DFT results

With transition-state theory on rev-vdW-DF2//r²SCAN+rVV10 (no better than guessing on published processes), we obtain for the initial uptake of MoCl5 after the inhibitor trichloro(propyl)silane (100 Pa; a full layer wherever it stays) on bare W(110) vs. amorphous Si₃N₄ (4.3 nm⁻² NH₂, 4.3 nm⁻² NH) (precursor partial pressure 10 Pa) (remark: this method missed its lab check on sticking probabilities; first steps on ideal surfaces, not a film's selectivity; one patch of a glass that a learned potential made; the slab has a lower form; this approach missed its lab check on selectivity; uptake on Si3N4 is rough; uptake on W(110) is rough) a base-10 logarithm of the uptake rate on W(110) relative to Si₃N₄ at 250 °C of 18.7.